Simulation summary

Task: estimate the DFT-PBEsol result for cubic SnRbCsI6 in F-43m (remark: doubtful: the cell and its end members may not have kept one structure).
Answer: mixing energy relative to Cs2SnI6 and Rb2SnI6 in the Fm-3m structure 0.215 meV atom⁻¹